Computed values

Q: What does r2SCAN+rVV10 give for the (0001) surface of SrMg2As2 (space group P-3m1)?
A: The E_surf is 0.82 J/m2.

Task: estimate the r2SCAN+rVV10 result for the (001) surface of Ba₇Bi₃O₂ (space group I4/mmm, no. 139).
Answer: E_surf 0.45 J/m2

Task: estimate the r²SCAN result for the (100) surface of BaNdGaO₄ (space group I4mm, no. 107).
Answer: E_surf 1.07 J/m2

Q: What does r2SCAN+rVV10 give for the (102) surface of Ag₂CdSnTe₄ (space group I-42m, no. 121)?
A: The E_surf is 0.41 J/m2.

Q: What does r²SCAN give for the (111) surface of MgCr₂Se₄ (space group Fd-3m, no. 227)?
A: The E_surf is 0.87 J/m2.

Q: What does r²SCAN give for the (001) surface of LiTi₃O₆ (space group C2/m, no. 12)?
A: The E_surf is 0.87 J/m2.

Q: What does r2SCAN+rVV10 give for the (012) surface of ZnSiAsP (space group I212121)?
A: The E_surf is 1.04 J/m2.

Task: estimate the r²SCAN result for the (510) surface of Zr₅N₂ (space group C2/c, no. 15).
Answer: E_surf 1.86 J/m2